## Cs4Br3I in Cmmm
r2SCAN+D3(BJ)-ATM results
remark: doubtful: it includes the strain energy of another functional's geometry
E<sub>form</sub>: -2.11 eV atom⁻¹

## ordered Mg<sub>0.2</sub>Cd<sub>0.4</sub>Zn<sub>0.4</sub>S in Imm2, No. 44, biaxially strained by -0.5% in the (001) plane
r²SCAN results
lowest zone-centre optic mode frequency (negative when imaginary): 42.51 cm-1

## Au<sub>2</sub>CuSbSe<sub>4</sub> in I-4, No. 82
PET-OMat-S (machine-learned potential) results
highest phonon frequency at q = 0 for the cell used in the calculation: 180.7 cm-1

## CoAsS in Pmn2<sub>1</sub>, No. 31, [010]–[001] shear strain: +1.2%
TPSS results
N(E) within ~0.2 eV of E<sub>F</sub>: 0.069 states/eV per atom

## ZnHgBeSe<sub>3</sub> in Imm2, No. 44
GGA-PBEsol results
v<sub>t</sub> (polycrystal): 2.044 km s⁻¹
Θ<sub>D</sub> (elastic): 242.1 K

## BiGa<sub>2</sub>Rh<sub>4</sub>V<sub>4</sub>Sb in I-4, No. 82, lattice parameters set to Nb<sub>4</sub>Rh<sub>4</sub>Ga<sub>2</sub>BiSb values
r²SCAN results
lowest zone-centre optic mode frequency (negative when imaginary): 69.47 cm-1

## Mg<sub>2</sub>SrN<sub>2</sub> in P-3m1, No. 164
MN12-SX results
calculated E<sub>g</sub>: 3.08 eV

## fluorite-type CoSi2 in Fm-3m, -2% uniaxial strain along [111]
r2SCAN-L results
N(E) within ~0.2 eV of E<sub>F</sub>: 0.343 states/eV per atom
average Fermi velocity: 7.360 10⁵ m/s
strain energy per atom: 4.390 meV per atom
uniaxial stress (tension positive): -5.226 GPa

## Zn<sub>4</sub>PbSe<sub>3</sub>Te<sub>2</sub> in R3m, No. 160
HISS results
cell volume per atom: 27.4 Å3/atom

## AuRb<sub>4</sub>I<sub>3</sub> in Cmmm, No. 65, P = 4 GPa
HLE17 results
calculated E<sub>g</sub>: 4.11 eV

## Sn3Si5 in R3m
PET-MAD-S 1.6 (machine-learned potential) results
elastic modulus C<sub>44</sub>: 30.07 GPa
VRH Poisson's ratio: 0.280
empirical-model Hv: 4.897 GPa
polycrystalline longitudinal elastic wave velocity v<sub>l</sub>: 5.091 km s⁻¹
v<sub>t</sub> (polycrystal): 2.813 km s⁻¹
Θ<sub>D</sub> (elastic): 318.5 K

## Ir<sub>3</sub>Si<sub>2</sub> in C2/m, No. 12
GGA-PBEsol results
cell volume per atom: 14.0 Å3/atom

## YCaSb in P4/nmm, No. 129
rMS-RPBEl results
remark: doubtful: it includes the strain energy of another functional's geometry
E<sub>form</sub>: -0.82 eV atom⁻¹

## In<sub>3</sub>Cd<sub>2</sub>NaBa<sub>6</sub> in Immm, No. 71, biaxially strained by -1% in the (010) plane
PET-OMAD-S (machine-learned potential) results
strain energy per atom: 0.478 meV per atom
avg. in-plane stress (+ = tension): -0.190 GPa

## AlInTaHf in P4mm, No. 99
HSE results
N(E) within ~0.2 eV of E<sub>F</sub>: 0.379 states/eV per atom
G<sub>VRH</sub>: 71.28 GPa
Young's modulus (Voigt–Reuss–Hill average): 181.1 GPa
elastic modulus C<sub>11</sub>: 270.4 GPa
elastic modulus C<sub>12</sub>: 56.66 GPa
elastic modulus C<sub>13</sub>: 80.35 GPa

## AlCdSbS in R3m, No. 160
MACE-MPA-0+D3(BJ) (machine-learned potential) results
E<sub>form</sub>: -0.43 eV atom⁻¹